With rev-vdW-DF2, we obtain for SiH₂Cl(ads) on TiSi₂(111) (C54 phase, Si-terminated, precovered with CH₃CH(CH₃)O at 4.4 × 10¹⁴ cm⁻²) (1.36 nm² surface supercell) (remark: the surface itself rearranges; the layer has a lower arrangement that the search missed; the search may have missed a lower arrangement of the layer) a minimum Si(ads)-Si(surf) bond distance of 2.53 Å, a smallest bond length between Si of the adsorbate and Ti of the surface of 2.62 Å, a smallest bond length between H of the adsorbate and Ti of the surface of 1.92 Å, a longest silicon-hydrogen bond length in the adsorbate of 1.59 Å and an intramolecular Si–Cl bond length of the adsorbed species of 2.22 Å. Calculations on SiHI on Si-terminated tetragonal WSi₂(112) with rev-vdW-DF2 yield a minimum Si(ads)-Si(surf) bond distance of 2.27 Å, a smallest bond length between Si of the adsorbate and W of the surface of 2.56 Å, an intramolecular Si–H bond length of the adsorbed species of 1.50 Å and an intramolecular Si–I bond length of the adsorbed species of 2.51 Å. Calculations on SiH bound to the silicon-terminated (101̄1) face of hexagonal-phase MoSi₂ with rev-vdW-DF2 yield a minimum Si(ads)-Si(surf) bond distance of 2.44 Å, a smallest bond length between Si of the adsorbate and Mo of the surface of 2.59 Å and an intramolecular Si–H bond length of the adsorbed species of 1.50 Å. With rev-vdW-DF2, we obtain for SiHI on Ni/Si-terminated NiSi(111) a minimum Si(ads)-Si(surf) bond distance of 2.36 Å, an intramolecular Si–H bond length of the adsorbed species of 1.50 Å and an intramolecular Si–I bond length of the adsorbed species of 2.50 Å.